Calculated properties

formula  space group  case  functional  remark  result  experiment
C5 Nb1 Si4  P3m1, trigonal  point defect V_C⁰ (site 5 of 5), supercell of 70 atoms  GFN1-xTB (tight binding)  -  near-Fermi-level density of states (DOS, window half-width ≈ 0.4 eV) 0.357 states/eV per atom  -
Co1 Ir1 Zn1 Zr1  F-43m, cubic  (110) surface, 10.8 Å thick  HSE06  doubtful: it includes the strain energy of another functional's geometry  surface energy γ 2.4 J/m²  -
RuIr2Co  P4/mmm  -  BLYP  -  calculated Eg 0.0 eV  -
keatite (SiO₂)  -  point defect P_Si (site 1 of 2), 1 of 12 replaced  HLE17  -  calculated largest Eg near the Fermi energy 6.825 eV; calculated HOMO-LUMO gap 0.000 eV  undoped SiO2 (amorphous, fused silica): band gap 9.0 eV (298 K)
As2 Ga1 In2 Sb1  I-4m2, tetragonal  (100) surface, 4.3 Å thick  HSEsol  -  calculated Eg (direct) 1.238 eV  -
S1 Se2 Y2  Immm, orthorhombic  -  PBEsol  -  bulk modulus K 48 GPa  -
C14 Laves phase KAg₂  -  (10-10) surface, 5.0 Å thick  HSE06  doubtful: it includes the strain energy of another functional's geometry  surface energy γ 0.2 J/m²  -
Ru1 Ti2  Cmcm, orthorhombic  point defect Ti_Ru⁰, supercell of 36 atoms  r2SCAN  -  average nearest-neighbor outward relaxation at the defect site 0.057 angstrom; maximum change in position of a host atom 0.208 angstrom  -
Mg3N2  Ia-3  -  r2SCAN  -  calculated largest Eg near the Fermi energy 2.244 eV; calculated HOMO-LUMO gap 2.244 eV  band gap 2.8 eV (anti-bixbyite)
ordered Cs₀.₅K₀.₅C  Pnma, orthorhombic  -  HISS  -  calculated Eg 5.4 eV  -
Al3 As2 Ga3 P4  P-4m2, tetragonal  point defect In_Ga (next to 4 As), 1 of 12 replaced  HSE06  -  calculated largest Eg near the Fermi energy 2.069 eV; calculated HOMO-LUMO gap 2.069 eV  -
Ge2 W1  I4/mmm, tetragonal  point defect Pt_W, 1 of 9 replaced  revTPSS  doubtful: it includes the strain energy of another functional's geometry  substitution energy 0.9 eV  -